DFT results

[PBEsol] SrCoO6At (P312): effective mass of electrons = 1.47 m_e